## Ag₂BaRbTe₄ (I4mm)
r2SCAN+rVV10 results
unscreened Drude ħω_p: 4.43 eV
smallest principal Drude plasma energy ħω_p: 0.10 eV
position of the lowest plasmon resonance: 2.12 eV
width Δ(ħω) of the transparency band above the plasmon: 0.19 eV
solar absorptance of an opaque sample: 51 %
T_vis of a 10 nm film: 88 %

## ordered In₀.₈₇₅Ga₀.₁₂₅ (Fm3̄m)
r2SCAN results
unscreened Drude ħω_p: 9.83 eV
position of the lowest plasmon resonance: 11.29 eV
−Re(ε)/Im(ε) at a wavelength of 633 nm: 2.6
solar absorptance of an opaque sample: 10 %
T_vis of a 10 nm film: 13 %
average imaginary part of the interband relative permittivity (800–2500 nm): 34

## Zr6NiSe2 (P-62m)
r2SCAN results
unscreened Drude ħω_p: 2.96 eV
smallest principal Drude plasma energy ħω_p: 1.15 eV
position of the lowest plasmon resonance: 18.65 eV
−Re(ε)/Im(ε) at a wavelength of 633 nm: 0.04
solar absorptance of an opaque sample: 42 %
T_vis of a 10 nm film: 22 %

## ZnAu₂Hf (Fm3̄m)
r2SCAN results
unscreened Drude ħω_p: 6.15 eV
position of the lowest plasmon resonance: 12.53 eV
−Re(ε)/Im(ε) at a wavelength of 633 nm: 0.15
solar absorptance of an opaque sample: 39 %
T_vis of a 10 nm film: 32 %
average imaginary part of the interband relative permittivity (800–2500 nm): 27

## ordered LaGa₁.₅Al₂.₅ (Ibam)
r2SCAN results
unscreened Drude ħω_p: 4.26 eV
smallest principal Drude plasma energy ħω_p: 3.96 eV
position of the lowest plasmon resonance: 13.58 eV
−Re(ε)/Im(ε) at a wavelength of 633 nm: 0.16
solar absorptance of an opaque sample: 35 %
T_vis of a 10 nm film: 17 %

## Ga₂Mg₅La (Immm)
r2SCAN results
unscreened Drude ħω_p: 3.97 eV
smallest principal Drude plasma energy ħω_p: 3.71 eV
position of the lowest plasmon resonance: 12.06 eV
−Re(ε)/Im(ε) at a wavelength of 633 nm: 0.25
solar absorptance of an opaque sample: 36 %
T_vis of a 10 nm film: 18 %

## fluorite-type PtGa2 (Fm-3m)
r2SCAN results
unscreened Drude ħω_p: 8.47 eV
position of the lowest plasmon resonance: 14.85 eV
−Re(ε)/Im(ε) at a wavelength of 633 nm: 2.6
solar absorptance of an opaque sample: 22 %
T_vis of a 10 nm film: 50 %
average imaginary part of the interband relative permittivity (800–2500 nm): 21

## SnHf₄GeN₂ (P6̄m2)
r2SCAN results
unscreened Drude ħω_p: 5.77 eV
smallest principal Drude plasma energy ħω_p: 3.53 eV
position of the lowest plasmon resonance: 16.81 eV
−Re(ε)/Im(ε) at a wavelength of 633 nm: 0.01
solar absorptance of an opaque sample: 38 %
T_vis of a 10 nm film: 24 %

## In₅Rh (Pmma)
r2SCAN results
unscreened Drude ħω_p: 5.04 eV
smallest principal Drude plasma energy ħω_p: 3.88 eV
position of the lowest plasmon resonance: 12.18 eV
−Re(ε)/Im(ε) at a wavelength of 633 nm: 0.54
solar absorptance of an opaque sample: 30 %
T_vis of a 10 nm film: 15 %

## MgAg6 (R-3m)
r2SCAN results
unscreened Drude ħω_p: 8.49 eV
smallest principal Drude plasma energy ħω_p: 8.28 eV
position of the lowest plasmon resonance: 6.97 eV
−Re(ε)/Im(ε) at a wavelength of 633 nm: 11
solar absorptance of an opaque sample: 7 %
T_vis of a 10 nm film: 55 %

## RhZr (Pnma)
r2SCAN results
unscreened Drude ħω_p: 3.15 eV
smallest principal Drude plasma energy ħω_p: 2.80 eV
position of the lowest plasmon resonance: 12.93 eV
solar absorptance of an opaque sample: 45 %
T_vis of a 10 nm film: 22 %
hyperbolic bandwidth: 0.00 eV

## Al₂Ga₂Mg₇ (P1̄)
r2SCAN results
unscreened Drude ħω_p: 5.19 eV
smallest principal Drude plasma energy ħω_p: 4.79 eV
position of the lowest plasmon resonance: 12.47 eV
−Re(ε)/Im(ε) at a wavelength of 633 nm: 0.83
solar absorptance of an opaque sample: 23 %
T_vis of a 10 nm film: 13 %

## Cu₆Ca₂Ge₅ (I4/mmm)
r2SCAN results
unscreened Drude ħω_p: 5.31 eV
smallest principal Drude plasma energy ħω_p: 4.51 eV
position of the lowest plasmon resonance: 14.96 eV
−Re(ε)/Im(ε) at a wavelength of 633 nm: 1.1
solar absorptance of an opaque sample: 37 %
T_vis of a 10 nm film: 56 %

## SnGa₃Sc₄ (Imm2)
r2SCAN results
unscreened Drude ħω_p: 2.74 eV
smallest principal Drude plasma energy ħω_p: 2.31 eV
position of the lowest plasmon resonance: 14.16 eV
−Re(ε)/Im(ε) at a wavelength of 633 nm: 0.04
solar absorptance of an opaque sample: 49 %
T_vis of a 10 nm film: 34 %

## Al₆MgSc₅ (Immm)
r2SCAN results
unscreened Drude ħω_p: 2.90 eV
smallest principal Drude plasma energy ħω_p: 2.43 eV
position of the lowest plasmon resonance: 14.46 eV
−Re(ε)/Im(ε) at a wavelength of 633 nm: 0.02
solar absorptance of an opaque sample: 42 %
T_vis of a 10 nm film: 18 %

## ScZr2Cu (I4/mmm)
r2SCAN results
unscreened Drude ħω_p: 3.11 eV
smallest principal Drude plasma energy ħω_p: 2.80 eV
position of the lowest plasmon resonance: 14.64 eV
−Re(ε)/Im(ε) at a wavelength of 633 nm: 0.35
solar absorptance of an opaque sample: 37 %
T_vis of a 10 nm film: 26 %

## Au₄Pt₃Ca₂ (Fmmm)
r2SCAN results
unscreened Drude ħω_p: 4.24 eV
smallest principal Drude plasma energy ħω_p: 3.99 eV
−Re(ε)/Im(ε) at a wavelength of 633 nm: 0.29
solar absorptance of an opaque sample: 39 %
T_vis of a 10 nm film: 24 %
hyperbolic bandwidth: 0.00 eV

## AlCoRh₂ (P4/mmm)
r2SCAN results
unscreened Drude ħω_p: 4.79 eV
smallest principal Drude plasma energy ħω_p: 4.03 eV
position of the lowest plasmon resonance: 18.35 eV
solar absorptance of an opaque sample: 41 %
T_vis of a 10 nm film: 19 %
hyperbolic bandwidth: 0.00 eV

## AuPtTi₂ (P4/mmm)
r2SCAN results
unscreened Drude ħω_p: 5.29 eV
smallest principal Drude plasma energy ħω_p: 4.99 eV
position of the lowest plasmon resonance: 12.14 eV
−Re(ε)/Im(ε) at a wavelength of 633 nm: 0.23
solar absorptance of an opaque sample: 40 %
T_vis of a 10 nm film: 27 %

## Au₂AgV (P4/mmm)
r2SCAN results
unscreened Drude ħω_p: 4.60 eV
smallest principal Drude plasma energy ħω_p: 3.86 eV
−Re(ε)/Im(ε) at a wavelength of 633 nm: 0.40
solar absorptance of an opaque sample: 35 %
T_vis of a 10 nm film: 21 %
hyperbolic bandwidth: 0.00 eV

## In₂Rh₃Mg₂ (R3̄m)
r2SCAN results
unscreened Drude ħω_p: 4.91 eV
smallest principal Drude plasma energy ħω_p: 4.61 eV
position of the lowest plasmon resonance: 11.98 eV
−Re(ε)/Im(ε) at a wavelength of 633 nm: 0.57
solar absorptance of an opaque sample: 38 %
T_vis of a 10 nm film: 36 %

## Pd4Cu3Al (I4/mmm)
r2SCAN results
unscreened Drude ħω_p: 5.31 eV
smallest principal Drude plasma energy ħω_p: 5.19 eV
−Re(ε)/Im(ε) at a wavelength of 633 nm: 0.55
solar absorptance of an opaque sample: 36 %
T_vis of a 10 nm film: 29 %
hyperbolic bandwidth: 0.00 eV

## Pd₂MgSi (Pnma)
r2SCAN results
unscreened Drude ħω_p: 4.22 eV
smallest principal Drude plasma energy ħω_p: 4.13 eV
position of the lowest plasmon resonance: 16.92 eV
−Re(ε)/Im(ε) at a wavelength of 633 nm: 0.26
solar absorptance of an opaque sample: 41 %
T_vis of a 10 nm film: 30 %

## SnNi₅Sc₆ (Cmmm)
r2SCAN results
unscreened Drude ħω_p: 4.32 eV
smallest principal Drude plasma energy ħω_p: 4.03 eV
position of the lowest plasmon resonance: 13.74 eV
solar absorptance of an opaque sample: 44 %
T_vis of a 10 nm film: 39 %
hyperbolic bandwidth: 0.00 eV

## Rh₄Mn₃Ge (I4/mmm)
r2SCAN results
unscreened Drude ħω_p: 3.84 eV
smallest principal Drude plasma energy ħω_p: 3.56 eV
position of the lowest plasmon resonance: 17.61 eV
solar absorptance of an opaque sample: 46 %
T_vis of a 10 nm film: 25 %
hyperbolic bandwidth: 0.00 eV

## Ga₉Pt₂Tm₃ (Immm)
r2SCAN results
unscreened Drude ħω_p: 4.18 eV
smallest principal Drude plasma energy ħω_p: 2.84 eV
position of the lowest plasmon resonance: 14.99 eV
solar absorptance of an opaque sample: 42 %
T_vis of a 10 nm film: 18 %
hyperbolic bandwidth: 0.03 eV

## pentlandite Co₉S₈
r2SCAN results
unscreened Drude ħω_p: 2.08 eV
position of the lowest plasmon resonance: 4.56 eV
width Δ(ħω) of the transparency band above the plasmon: 0.00 eV
solar absorptance of an opaque sample: 42 %
T_vis of a 10 nm film: 15 %
average imaginary part of the interband relative permittivity (800–2500 nm): 36

## Pd₄Sr₃As₄ (Immm)
r2SCAN results
unscreened Drude ħω_p: 3.43 eV
smallest principal Drude plasma energy ħω_p: 2.85 eV
position of the lowest plasmon resonance: 13.68 eV
solar absorptance of an opaque sample: 53 %
T_vis of a 10 nm film: 51 %
hyperbolic bandwidth: 0.07 eV

## Zn₂Cu₃La (Cmmm)
r2SCAN results
unscreened Drude ħω_p: 4.85 eV
smallest principal Drude plasma energy ħω_p: 4.24 eV
position of the lowest plasmon resonance: 12.25 eV
−Re(ε)/Im(ε) at a wavelength of 633 nm: 1.2
solar absorptance of an opaque sample: 30 %
T_vis of a 10 nm film: 39 %

## AlZnMgY (F4̄3m)
r2SCAN results
unscreened Drude ħω_p: 4.25 eV
position of the lowest plasmon resonance: 13.16 eV
solar absorptance of an opaque sample: 38 %
T_vis of a 10 nm film: 18 %
average imaginary part of the interband relative permittivity (800–2500 nm): 48

## ZnCu₂Y₂ (Immm)
r2SCAN results
unscreened Drude ħω_p: 4.10 eV
smallest principal Drude plasma energy ħω_p: 3.49 eV
position of the lowest plasmon resonance: 12.89 eV
−Re(ε)/Im(ε) at a wavelength of 633 nm: 0.92
solar absorptance of an opaque sample: 33 %
T_vis of a 10 nm film: 35 %

## RuY₂B₆ (Pbam)
r2SCAN results
unscreened Drude ħω_p: 1.60 eV
smallest principal Drude plasma energy ħω_p: 1.23 eV
position of the lowest plasmon resonance: 19.87 eV
solar absorptance of an opaque sample: 54 %
T_vis of a 10 nm film: 23 %
hyperbolic bandwidth: 0.00 eV